First-principles data

At the BLYP level, MgIrGe [P4/nmm] shows a density of states within about 0.2 eV of the Fermi level of 0.420 states/eV per atom. At the TASK level, a half-Heusler HfPtPb(110) slab (4.5 Å film) shows an electron affinity of 3.17 eV. At the PET-OMat-S (machine-learned potential) level, ordered TiNb0.5Ta0.5Co2Si2 [Pmm2] shows a shear modulus (Hill average) of 53.57 GPa, a Young's modulus (Hill average) of 145.7 GPa, a highest zone-centre vibration of the computed cell of 433.4 cm⁻¹, a Poisson's ratio (Hill average) of 0.359, a longitudinal speed of sound in a polycrystal of 5.740 km/s and a transverse speed of sound in a polycrystal of 2.688 km/s. According to DFT-r2SCAN, a SnCdSe2(110) slab [P4/mmm] (8.7 Å film) has a density of states within about 0.2 eV of the Fermi level of 0.109 states/eV per atom. At the DFT-PBEsol level, the (100) surface of TiPt2Cu [I4/mmm] (3.9 Å film) shows a surface energy of 2.46 J/m2. According to DFT-PBEsol, a W substitutional on Mo (W_Mo) in TaVMoRu [P4mm] (1 in 8) has a density of states within about 0.4 eV of the Fermi level of 0.617 states/eV per atom. At the HSE06+D3(BJ) level, a Te substitutional on S (Te_S) (6-fold site) in ikunolite (Bi4S3) [R-3m] (1 in 12) (remark: doubtful: it includes the strain energy of another functional's geometry) shows a substitution energy of 0.89 eV. At the DFT (LDA) level, ordered Mg0.25Cd0.75S0.5Te0.5 [Cm] (remark: doubtful: it includes the strain energy of another functional's geometry) shows a formation energy of -0.66 eV/atom. According to DFT-HSE06, Al substituting for Cu in spinel GeCu2O4 [I41/amd] (1 in 8) has a computed widest gap near the Fermi level of 2.591 eV and a computed gap between filled and empty levels of 0.000 eV. According to DFT-PBEsol, a S substitutional on O (S_O) in Ba2TiMoO6 [I4/mmm] (1 in 18) has a density of states within about 0.4 eV of the Fermi level of 0.339 states/eV per atom. According to DFT-HSE06, an ultrathin sheet of Mg2MnCl6 [C2/m] (2 layers) has an electron affinity of 2.93 eV. At the HISS level, the (110) surface of Hf2NiC [Cmcm] (9.8 Å film) shows a density of states within about 0.2 eV of the Fermi level of 0.350 states/eV per atom. At the DFT-PBEsol level, a neutral Os vacancy (V_Os) in OsGa2 [Fddd] (36-atom cell, Ga-rich) shows a formation energy of 1.20 eV. At the DFT-HSE06 level, the (10-10) surface of Ca3RhIn3Ge2 [P-62m] (6.3 Å film) shows a density of states within about 0.2 eV of the Fermi level of 0.614 states/eV per atom. According to DFT-r2SCAN, a neutral Te-on-Pb antisite (Te_Pb) (site 2 of 4) in Pb2SnS2Te [P3m1] (36-atom cell) has a computed widest gap near the Fermi level of 0.362 eV and a computed gap between filled and empty levels of 0.362 eV. According to DFT-HSE06, a Sr2Ni2As2N(010) slab [C2/m] (4.0 Å film) has a work function of 2.66 eV. At the DFT-PBEsol level, a Nb substitutional on Mo (Nb_Mo) in a sheet of ZnMoF6 (1 in 4) shows a computed widest gap near the Fermi level of 2.964 eV and a computed gap between filled and empty levels of 0.000 eV. At the r2SCAN+SOC level, a neutral La vacancy (20-fold site) in Mg2La3Al7 [R-3m] (48-atom cell, from the pure elements) (remark: doubtful: it includes the strain energy of another functional's geometry) shows a formation energy of 2.22 eV. At the DFT-PBEsol level, the (010) surface of AgCuNiSn [P21/m] (4.3 Å film) shows a computed band gap of 0.00 eV. According to vdW-DF2, a Cu3Nb2O8(010) slab [P-1] (14.4 Å film) (remark: not the ground state; doubtful) has a work function of 4.08 eV. According to DFT-HSE06, a neutral Zn vacancy in HgZn2Te3 [Cm] (30-atom cell, from the pure elements) (remark: doubtful: it includes the strain energy of another functional's geometry) has a formation energy of 3.04 eV. According to DFT-HSE06, Mg2Pd3Sn [P-3m1] (remark: doubtful: it includes the strain energy of another functional's geometry) has a formation energy of -0.86 eV/atom. According to SOGGA, a P substitutional on Ge (P_Ge) in ordered Y2Si0.5Ge0.5S [I-4m2] (1 in 4) has a density of states within about 0.4 eV of the Fermi level of 0.215 states/eV per atom. At the DFT-r2SCAN level, Ge substituting for Ga (site 3 of 4) in Ga7AlSb8 [Amm2] (1 in 14) shows a lattice constant a of 8.745 Å, a lattice constant b of 8.818 Å, a lattice constant c of 12.16 Å, a mean distance from the doped site to its 4 nearest neighbours of 2.703 Å and a change in volume per atom of 1.300 %.